DFT results

Task: estimate the r²SCAN result for Ge3Si11 in Imm2 (uniaxial [100] strain of +3%).
Answer: electron effective mass m* 0.31 m0

Task: estimate the rev-vdW-DF2 result for Sn2AsF in Pmn21.
Answer: electron effective mass m* 0.19 m0

Q: What does PBEsol give for GeTi3O8 in P312?
A: The electron effective mass m* is 1.48 m0.

Q: What does rev-vdW-DF2 give for AlB2N3 in Cmcm?
A: The electron effective mass m* is 0.53 m0.

Task: estimate the r²SCAN result for cubic In2Ge2O7 (under biaxial strain of +1% in the (110) plane).
Answer: electron effective mass m* 0.22 m0

Q: What does PBE give for RuLaSr2O6 in R-3 (under biaxial strain of +3% in the (11-20) plane) (remark: doubtful)?
A: The electron effective mass m* is 0.82 m0.

Task: estimate the r²SCAN result for AlGaS3 in R-3.
Answer: electron effective mass m* 0.67 m0

Task: estimate the PBE result for SnZnCdO4 in Pmma.
Answer: electron effective mass m* 0.15 m0